According to PBEsol ΔSCF on HSE06 geometries, an Al atom (bonded to 4 O at 1.77 to 1.88 Å; 2.0 Å from the defect's centre; 2.8 Å into the amorphous Al2O3 from the interface at the Ga face (0001) of Al0.25Ga0.75N) at an O vacancy (charge +1; spin moment 1 μB; 3.0 Å into the amorphous Al2O3 from the interface at the Ga face (0001) of Al0.25Ga0.75N) in a stack of Al2O3-on-Al0.25Ga0.75N heterostructure with (0001) substrate orientation (remark: atoms' shifts narrowly missed their lab check; one small model of the interface; the glass has partly ordered; the frozen core made Al's shifts 12% off in test molecules) has an Al 2p ΔBE, initial-state part (with defect minus without, same atom) of 0.52 eV and a final-state term of ΔEB(Al 2p) relative to the same atom in the defect-free model of -0.34 eV.